planar-constrained hexagonal h-ZnO with 33.3% of the cations replaced by Mg (in-plane lattice fixed to that of wurtzite (0001) at -1% biaxial strain, one Zn₃₂Mg₁₆O₄₈ special quasirandom structure) was studied in DFT-LDA (remark: not checked against measurements), where its energy relative to the wurtzite film equals 270.1 meV per formula unit. The reaction HfCl4 → HfCl3* + Cl* at a full inhibitor layer of butyl(dimethylamino)dimethylsilane (bound by SiMe2(nBu)(NMe2) → SiC8H20N* + ½ H2; 2.0 per nm²), less one molecule per cell, on clean (110) surface of tungsten (surface cell area 1.48 nm², p = 10 Pa) was studied in transition-state theory on rev-vdW-DF2//r2SCAN+rVV10 (remark: not checked against measurements; from a constrained structure, not a true saddle; the rate leaves out the wait in a deeper state, so may be far too fast; the top may be a constrained point on the way into the layer; with estimated vibrations), where its log10 of the net rate per site in s⁻¹, ignoring competing reactions (150 °C) equals 2.4, its log10 of the net rate per site in s⁻¹, ignoring competing reactions (250 °C) equals 1.8 and its log10 of the net rate per site in s⁻¹, ignoring competing reactions (350 °C) equals 1.4. Within r2SCAN+rVV10, a 4-atom Pd cluster on Si(111), with one CH3 on each top Si atom (unreacted with the surface) (remark: this method missed its lab check; a much lower form may have been missed; rests on an intact structure that is metastable against reacting with the surface; the flat form isn't level) is found to have an energy of the heaped or upright form less the flat-lying form of -1.44 eV. Within RPBE, gallium(III) arsenide (space group F4̄3m) (under [111] uniaxial compressive stress) is found to have a true compressive stress (at 0.8% compressive strain) of 0.92 GPa, a true compressive stress (at 2% compressive strain) of 2.34 GPa, a true compressive stress (at 4% compressive strain) of 4.72 GPa, a true compressive stress (at 6% compressive strain) of 7.20 GPa, a true compressive stress (at 8% compressive strain) of 9.64 GPa and a true compressive stress (at 10% compressive strain) of 11.9 GPa. An O atom (neighbours In at 2.03 Å (which has 4 O), In at 2.15 Å (5 O), In at 2.36 Å (6 O); 1.37 Å from the defect) at an O vacancy (charge +2; the missing O was bonded to 3 In; nearest metals In at 2.1 Å, In at 2.3 Å, In at 2.5 Å, In at 2.9 Å and In at 3.4 Å) in amorphous In-Ga-Zn-O (In:Ga:Zn = 10:1:1) was studied in HSE06 ΔSCF on r2SCAN geometries (remark: not checked against measurements; a learned potential made the glass; without the cell's charged background, about 0.2 eV higher per unit of positive charge), where its core-level O 1s binding-energy shift (relative to its element's mean in the defect-free film) equals 0.30 eV. Within transition-state theory on rev-vdW-DF2//r2SCAN+rVV10, the reaction PhCOOH → C7H5O2* + H* (by O-H scission, with the H going to the surface's N; PhCOOH = benzoic acid) on clean TiN(100) surface (surface cell area 1.16 nm², p = 10 Pa) (remark: this method missed its lab check on sticking probabilities; a structure isn't fully relaxed; the path was followed in a higher electronic state; the product can fall back, so it assumes a further step that takes 1 s) is found to have a log10 of the net rate per site in s⁻¹, ignoring competing reactions (150 °C) of 4.1, a log10 of the net rate per site in s⁻¹, ignoring competing reactions (250 °C) of 2.7, a log10 of the net rate per site in s⁻¹, ignoring competing reactions (350 °C) of 0.1 and a log10 of the net rate per site in s⁻¹, ignoring competing reactions (450 °C) of -1.9. An In atom (bonded to 5 O; 2.57 Å from the defect) at interstitial H (charge +1; as a hydroxyl; nearest metals Ga at 2.4 Å, In at 2.6 Å, In at 2.6 Å, Zn at 2.7 Å and Zn at 2.9 Å) in amorphous In-Ga-Zn-O (In:Ga:Zn = 1:3:6) was studied in HSE06 on r2SCAN geometries (remark: such values missed their lab check, which had only other elements; a learned potential made the glass), where its quadrupole coupling C_Q of ¹¹⁵In equals 242 MHz. the gas-phase dissociative ionization e⁻ + C2F3I → CFICF⁺ (rearranged) + F + 2 e⁻ (parent molecule: trifluoroiodoethylene) was studied in r2SCAN-D4//ωB97X-D3(BJ), where its thermochemical threshold energy at 0 K equals 14.26 eV. Within vdW-DF2, EtCOOH adsorbed on bare Ir(111) (molecular adsorbate, areal density 0.98 nm⁻²) is found to have a shortest bond from adsorbate O to surface Ir of 2.27 Å. The reaction Hf(NMe2)4 → Hf(NMe2)3* + NMe2* (Hf(NMe2)4 = tetrakis(dimethylamido)hafnium) on amorphous MoO₃ with 4.1 × 10¹⁴ OH/cm² (model of Mo native oxide) (surface cell area 1.46 nm², p = 10 Pa) was studied in transition-state theory on r2SCAN+rVV10 (remark: this method missed its lab check on sticking probabilities; a structure isn't fully relaxed; an electron probably moves on adsorption; crowded by its periodic images; from a constrained structure, not a true saddle; its electronic state is in doubt; one patch of a glass that a learned potential made; with estimated vibrations), where its log10 of the net rate per site in s⁻¹, ignoring competing reactions (150 °C) equals 1.4, its log10 of the net rate per site in s⁻¹, ignoring competing reactions (250 °C) equals 3.5, its log10 of the net rate per site in s⁻¹, ignoring competing reactions (350 °C) equals 4.0 and its log10 of the net rate per site in s⁻¹, ignoring competing reactions (450 °C) equals 3.8. the reaction ZrOI(g) + e⁻ → ZrO⁺(g) + I(g) + 2e⁻ was studied in PBE0-D3(BJ)//ωB97X-D3(BJ) (remark: not checked against measurements), where its thermochemical threshold energy at 0 K equals 10.21 eV. Within transition-state theory with Eckart tunneling on ωB97M-V//ωB97X-D3(BJ), the gas-phase protolysis SiCl4 + H2O → SiCl3OH + HCl (remark: this method missed its lab check on rates) is found to have a log10 of the reaction probability per collision (100 °C, high-pressure limit) of -16.0, a log10 of the reaction probability per collision (200 °C, high-pressure limit) of -13.4, a log10 of the reaction probability per collision (300 °C, high-pressure limit) of -11.7 and a log10 of the reaction probability per collision (400 °C, high-pressure limit) of -10.4. the Σ35 (513)[11-2] symmetric tilt grain boundary in diamond-cubic Ge was studied in HSE (remark: from thin grains and few k-points, so it can be tenths of an eV off), where its computed band gap equals 1.02 eV, its highest occupied level relative to the bulk valence band maximum equals -0.08 eV and its lowest empty level relative to the bulk conduction band minimum equals 0.23 eV. Within r2SCAN with HSE06 band edges, a copper interstitial (Cuᵢ) in normal spinel magnesium aluminum oxide (under the most favourable growth conditions for the dopant, Δμ_Cu = 0 eV relative to the elemental phase) (remark: a lower state may be missing; an unsure finite-size correction; not checked against measurements) is found to have a formation energy with Fermi level at valence band top (charge +3) of -2.10 eV. Within r2SCAN+rVV10, the reaction O-[C5H13O2Si]* + Hf(NMe2)4 → O-Hf(NMe2)3* + [C5H13O2Si]NMe2* (Hf(NMe2)4 = tetrakis(dimethylamido)hafnium) at a full inhibitor layer of trimethoxy(propyl)silane (bound by Si(nPr)(OMe)3 + H* → SiC5H13O2* + CH4O; 2.5 per nm²) on non-crystalline HfO₂ with 6.7 surface OH groups per square nanometer (surface cell area 1.19 nm²) (remark: not checked against measurements; from a constrained structure, not a true saddle; one patch of a glass that a learned potential made) is found to have a transition-state energy (relative to the separated reactants) of 2.65 eV and an activation barrier (from the adsorbed state) of 3.34 eV. Within CCSD(T)-corrected RPA+rSE//r2SCAN+rVV10, AlCl₃ on α-cristobalite SiO₂ (101) with 4.9 CH₃ groups bonded to Si per square nanometre (molecular adsorbate, areal density 0.61 nm⁻²) (remark: not checked against measurements; counts from the monomer, though the vapour can be largely dimers) is found to have an adsorption energy (negative if bound) of -0.77 eV. Within ωB97M(2) with measured sublimation enthalpies, the reaction MoF5(g) + 5 SiH(CH3)3(g) → Mo(s) + 5 SiF(CH3)3(g) + 5/2 H2(g) (remark: the same calculation in ωB97M-V missed its lab check) is found to have a reaction enthalpy at 298 K of -7.63 eV. A hydrogen-on-oxygen substitution (HO) in ferroelectric orthorhombic zirconium dioxide (lattice site of multiplicity 4 and Wyckoff letter a, bonded to 3 Zr and 1 O, bond lengths averaging 2.23 Å) was studied in HSE, where its distance from the H atom to its nearest neighbour, Zr (charge +1) equals 2.13 Å, its displacement of the H atom from the lattice site (charge +1) equals 0.04 Å, its distance from the H atom to its nearest neighbour, Zr (charge -1) equals 2.06 Å and its displacement of the H atom from the lattice site (charge -1) equals 0.44 Å. the gas-phase reaction AlH2(Me-amd) → AlH2(CH3NC(CH3)NCH2) + H (Me-amd: N,N'-dimethylacetamidinate) was studied in a collision-limit estimate on ωB97M-V//PBE0-D3(BJ) with Lindemann falloff (remark: not checked against measurements), where its log10 of an upper bound on the rate constant in s⁻¹ (300 °C, in 100 Pa of N2) equals -17.0. Within LAK on r2SCAN geometries, the O atom (of those within 4 Å) whose 1s level changes most at interstitial H (charge -1) in amorphous indium-zinc oxide (1:2 In:Zn) (remark: such values missed their lab check; a learned potential made the glass; some sites may ionize in a larger cell; some sites aren't minima in HSE06; some sites include a lasting rearrangement of the glass; most sites probably have a lower form) is found to have a size of the quadrupole coupling C_Q of ¹⁷O (mean over 8 sites) of 2.54 MHz, a size of the quadrupole coupling C_Q of ¹⁷O (lowest of 8 sites) of 1.05 MHz, a size of the quadrupole coupling C_Q of ¹⁷O (highest of 8 sites) of 4.54 MHz and a scatter (1σ) of the size of the quadrupole coupling C_Q of ¹⁷O (over 8 sites) of 1.06 MHz. The band of the Si-H stretch of SiH3 bonded to Si (one mode per cell) at the reacting site after the step SiH4(g) → SiH3* + H* (at the two atoms of one dimer (bare Si and bare Si)) on clean Si0.25Ge0.75(001)-2×1 (2.5 nm² surface cell) was studied in GGA-PBEsol (remark: the product may have lower forms), where its harmonic wavenumber equals 2142 cm-1. Within r2SCAN on HSE06 geometries, the gallium self-interstitial (Gaᵢ) in monoclinic gallium(III) oxide (charge +2, spin 1/2, about Cs symmetry, nucleus: Ga with 4 O at 1.82 to 2.13 Å and 1 Ga at 2.49 Å, part of the defect and with the most spin) (remark: this charge is never the stable one; the isotropic part lacks core polarization; in a test radical the isotropic part was over 25% off the all-electron value) is found to have an isotropic ⁶⁹Ga hyperfine coupling a of 2133 MHz and an axial ⁶⁹Ga hyperfine coupling b (A∥ = a + 2b) of 67.8 MHz. Si-terminated IrSi(011) with one Ir atom 3.5 Å below the surface replaced by C (b < a < c setting, C relaxes off-site) was studied in rev-vdW-DF2 (remark: this method missed its lab check on pure metals; a whole plane shifted sideways, so it may depend on the slab's size), where its substitution energy (C taken from gaseous CH4 minus 2 H2, Ir returned to solid Ir) equals 4.05 eV. thermal atomic layer deposition of RuAl from sequential pulses of RuH₂(PF₃)₄ and AlH₃(N(CH₃)₃) on the Al-terminated RuAl(100) surface (doses: 10 Pa for 2 s then 100 Pa for 10 s, with 5 s purges) was studied in a mean-field microkinetic model on rev-vdW-DF2 (worse than guessing on published processes) (remark: this model missed its lab check; growth from the precursor alone may be false; some by-products' volatility is assumed; no growth of RuAl, with solid RuP2 favoured; that may be false, as this functional puts deposition too far uphill), where its net Al growth per cycle (100 °C) equals 0.00 atoms/nm² and its net Ru growth per cycle (100 °C) equals 0.00 atoms/nm².